amorphous SiO<sub>2</sub> with 4.1 OH per 100 Å² of surface, bis(cyclopentadienyl)dimethylhafnium adsorbed on a full inhibitor layer of trimethoxy(propyl)silane (bound by Si(nPr)(OMe)3 + H* → SiC5H13O2* + CH4O; 2.8 per nm²), slab cell with a surface area of 1.45 nm²
functional: transition-state theory on r2SCAN+rVV10
remark: not checked against measurements; one patch of a glass that a learned potential made; the slab has a lower form; with estimated vibrations
log10 of the first-order rate constant for molecular desorption in s⁻¹ at 150 °C: 12.1

amorphous Si<sub>3</sub>N<sub>4</sub> with surface densities of 4.3 NH<sub>2</sub> and 4.3 NH per nm², HfCl4 adsorbed on a full inhibitor layer of 2,2,6,6-tetramethyl-3,5-heptanedione (enol) (bound by Hthd + NH2* → C11H19O2* + NH3; 1.7 per nm²), slab cell with a surface area of 1.16 nm²
functional: transition-state theory on r2SCAN+rVV10
remark: not checked against measurements; one patch of a glass that a learned potential made; the slab has a lower form; with estimated vibrations
log10 of the first-order rate constant for molecular desorption in s⁻¹ at 150 °C: 12.9